Calculated properties

PBEsol ΔSCF on r2SCAN+rVV10 geometries gives a C atom (in a molecule with no bond to the surface; bonded to 3 H and Hf) of intact adsorbed Hf(MeCp)2Me(OMe) on hydroxylated α-Al₂O₃(0001) termination with 15.3 μ-OH/nm² (at a coverage of 0.73/nm²) (remark: its lab check passed, but had no case like this) a core-level C 1s binding energy (from the vacuum level of the adsorbate-free surface, calibrated to one measured line) of 287.73 eV.

r2SCAN gives a Ga atom (bonded to 4 O at 1.79 to 1.89 Å) in amorphous GaZnO_x (Ga/Zn = 1/1) (quenched sample no. 3, free of defects) (remark: such values missed their lab check; a learned potential made the glass) a quadrupole coupling C_Q of ⁷¹Ga of -12.0 MHz and a field-gradient asymmetry η of 0.83.

rev-vdW-DF2//r2SCAN+rVV10 predicts that the etch step *NbF3 + *F → NbF4(g) (the Nb is an adatom, and takes F from the terrace) on Nb(110) with 0.8×10¹⁴ F/cm² on its terrace (cell area 1.23 nm²) (remark: not checked against measurements; a higher saddle may lie on the way) has an activation barrier of 0.29 eV and a reverse barrier (from the adsorbed products) of 0.40 eV.

HSE06 on r2SCAN+rVV10 geometries gives antipolar orthorhombic Pbca Hf₀.₅Zr₀.₅O₂ with cation fractions of 3.12% zinc and 3.12% tungsten (unstressed, disorder represented by a single Hf₁₅Zr₁₅ZnWO₆₄ quasirandom cell) (remark: not checked against measurements) a calculated band gap (counting any defect levels) of 3.8 eV.

r2SCAN+rVV10 predicts that polar orthorhombic (Pca21) ZrO₂ with La on 6.25% of the cation sites and compensating vacancies on 1.56% of the O sites (epitaxially strained to the (111) plane of the polar phase at -2% biaxial strain, in its own lowest-energy orientation, single Zr₃₀La₂O₆₃ SQS) (remark: not checked against measurements) has a shortest edge of the pseudocubic cell of 5.073 Å, a middle edge of the pseudocubic cell of 5.107 Å and a longest edge of the pseudocubic cell of 5.255 Å.

HSE06 predicts that polar orthorhombic (Pca21) Hf₀.₇₅Zr₀.₂₅O₂ with Sc on 12.5% of the cation sites and compensating vacancies on 3.12% of the O sites (unstressed, disorder represented by a single Hf₂₁Zr₇Sc₄O₆₂ quasirandom cell) (remark: not checked against measurements) has a calculated band gap (counting any defect levels) of 5.4 eV.

HSE06 ΔSCF on r2SCAN+rVV10 geometries predicts that an O atom (in OH; bonded to H, and to Si of the surface) of reacted H2O2 (split into 2 × OH (on Si)) on Si0.5Ge0.5(100)-(2×1), with one Cl on each dimer atom (coverage 0.82 per nm²) (remark: not checked against measurements; one random arrangement of the alloy; other products may be lower) has a core-level O 1s binding-energy shift (relative to O bonded to H and O in gaseous H2O2) of -3.04 eV.

ωB97X-D3(BJ) predicts that the reactant complex of the gas-phase protolysis Nb(OH)F4 + H2O → Nb(OH)2F3 + HF (singlet) has a H-F distance (bond that the reaction forms) of 2.50 Å and a H-F Mayer bond order (bond that the reaction forms) of 0.00.

HSE06 gives a Hf atom (bonded to 5 O at 1.97 to 2.29 Å; 1.9 Å from the defect's centre; 1.1 Å into the monoclinic HfO2 from the interface) at an O vacancy (charge +1; spin moment 1 μB; 0.7 Å into the monoclinic HfO2 from the interface) in a stack of monoclinic HfO2(001) on amorphous SiO2 (remark: one small model of the interface) an intrinsic-atomic-orbital (IAO) charge of Hf (ground state) of 1.43 e.

ωB97M-V/SMD//B3LYP-D4 with no outer waters and a literature proton hydration energy predicts that the aqueous equilibrium [Ti(C2O4)2(H2O)3] ⇌ [Ti(C2O4)2(OH)(H2O)]⁻ + H2O + H⁺ (ligand, in any protonation state: oxalate) (remark: this method missed its lab check; the method's mean absolute error on like measurements is 4.1 log units) has a pKa at 25 °C of -11.7 and a standard Gibbs energy of reaction at 25 °C of -67.0 kJ/mol.

HSE06//r2SCAN+rVV10 predicts that the removal of one surface atom as H2O(g) on hexagonal La₂O₃(0001), originally bare, with an adsorbed HCl density of 1.7 nm⁻² (cell area 1.20 nm²) (remark: not checked against measurements; an upper bound) has a removal energy (at the easiest site found, with any ligands taken from the surface) of 1.32 eV.

r2SCAN+rVV10 gives Zn-Ti co-doped wurtzite AlN with 16.7% Zn and 16.7% Ti on the cation sites ((0001) film biaxially strained by +2%, one Al₃₂Zn₈Ti₈N₄₈ SQS, P reversal in 48 f.u., lowest path found, path unconstrained) (remark: not checked against measurements) a switching barrier of 72.1 meV per formula unit.

PBEsol ΔSCF on r2SCAN+rVV10 geometries predicts that an O atom (bonded to C; one of 2 alike) of intact adsorbed CoCp(CO)2 on NiSi(010) (clean surface, Pnma indexing, b = shortest axis) (at a coverage of 0.89/nm²) (remark: not checked against measurements; the thin slab distorts; the surface is metastable, as it has a lower form; partly dissociated, with a bond stretched by over 18%) has a core-level O 1s binding-energy shift (relative to O bonded to C in gaseous CoCp(CO)2, after adding the adsorbate-free surface's work function) of -2.52 eV.

HSE06 on r2SCAN geometries gives tellurium replacing germanium at the Shockley partial of 90° character in Ge (Fd3̄m) (Burgers vector 1/6⟨112⟩, line along ⟨110⟩, glide plane (111), core structure: glide set, with the double-period reconstruction, one defect per 16.1 Å of line) (remark: the same calculation in r2SCAN missed its lab check in Si; an electronic state is unsure) a binding energy to the dislocation (positive if they attract, Fermi level 0.04 eV above the valence band) of 0.46 eV and a binding energy to the dislocation (positive if they attract, Fermi level 0.61 eV above the valence band) of 1.17 eV.

r2SCAN+rVV10 gives the reaction O-BCl2* + N2H4 → O-BCl(NHNH2)* + HCl (co-reactant's ligand exchange; following O-H* + BCl3 → O-BCl2* + HCl; the grafted B is bonded to one O of the surface) on α-cristobalite SiO₂(101) with a single-silanol density of 4.9 nm⁻² (simulation cell of area 1.63 nm²) a change in the cell's outward dipole (after the step, with any gaseous product gone, from the surface before the step) of 0.20 e Å.

ωB97X-D3(BJ) predicts that the MoOCl₃ + HCOOH → MoO(HCOO)Cl₂ + HCl protolysis transition state in the gas phase (on the doublet surface) has a H-Cl distance (forming bond) of 1.35 Å and a H-Cl Mayer bond order (forming bond) of 0.79.

DD-r2SCAN predicts that the point defect Cr_Hf in HfZrO₄ (Pc) (overall spin moment 1 μB when the defect charge is +1, 2 μB when it is 0) (remark: the host also self-traps holes; from an extrapolated curve; such barriers missed their lab check, and real ones can be far lower) has a classical capture barrier from the configuration-coordinate curves (hole capture at charge 0) of 0.00 eV.

harmonic transition-state theory on rev-vdW-DF2 gives O₂* → 2 O* on Cp-precovered Rh(211) (1.7 Cp/nm²) (A = 1.78 nm²) (remark: this method missed its lab check on clean surfaces' barriers; the search may have missed a lower arrangement of the layer) a log10 of the backward rate constant in s⁻¹ (300 °C, per site at unit coverages) of -9.8.

ωB97X-D3(BJ) predicts that the gas-phase proton-transfer ligand exchange between NiCl₂ and (CH₃)₂NNH₂ forming Ni(CH₃N(CH₃)NH)Cl + HCl (remark: a ground state's spin is unsure) has a reaction entropy at 298 K and 1 bar of -2.3 J/(mol K) and a zero-point contribution to the reaction enthalpy of -14.9 kJ/mol.

RPBE//r2SCAN+rVV10 gives the reaction C (second layer) + Ge (top layer) → C (top layer) + Ge (second layer) (direct exchange between the top two layers; the two bonded atoms swap places directly, with no adatom or vacancy to help) on (2×1) phase of H-covered Ge(001) (surface supercell of 2.56 nm²) (remark: not checked against measurements; a structure isn't fully relaxed; the path was followed in a higher electronic state) an activation barrier (largest rise from a minimum to a saddle) of 2.72 eV and a reverse barrier (largest rise from a minimum to a saddle) of 3.59 eV.

PBE0-D3(BJ)/SMD//B3LYP-D4 with no outer waters gives the aqueous conversion of [Ba(C6H4O2)(H2O)6] (distorted dodecahedral, singlet, ligand bound by 2 phenolic O) to [Ba(C6H4O2)(H2O)5] (capped trigonal prismatic, singlet, ligand bound by 2 phenolic O) (balanced by liquid water; ligand, in any protonation state: catecholate) (remark: not checked against measurements) a standard Gibbs energy change at 25 °C of -5.4 kJ/mol.

CCSD(T)//ωB97X-D3(BJ) gives the gas-phase dissociative electron attachment e⁻ + SeMe(tBu) → Se(tBu)⁻ + CH3 (remark: not checked against measurements) a thermochemical threshold energy at 0 K of 0.71 eV.

PBE0-D3(BJ)/SMD//B3LYP-D4 with no outer waters gives the aqueous conversion of [Sc(NH2O)(H2O)5]²⁺ (distorted pentagonal bipyramidal, singlet, ligand bound by 1 O on N and 1 amine N) to [Sc(NH2O)(H2O)6]²⁺ (dodecahedral, singlet, ligand bound by 1 O on N and 1 amine N) (balanced by liquid water; ligand, in any protonation state: hydroxylamine) (remark: not checked against measurements) a standard Gibbs energy change at 25 °C of 16.1 kJ/mol.

PBE0-D3(BJ)/SMD//B3LYP-D4 gives the aqueous oxidation of the Si-Si bond of SiH3-SiH3 (a cluster model of silicon) by H2O2 with H3O⁺ (3 further explicit waters, etchant at 1 mol/L, its parts already together, one-step oxidation) (remark: this method missed its lab check) a Gibbs energy of the transition state relative to the separated reactants (2 Si-O bonds form, Si-Si breaks, O-O breaks and 2 H transfers, 25 °C) of 122.8 kJ/mol.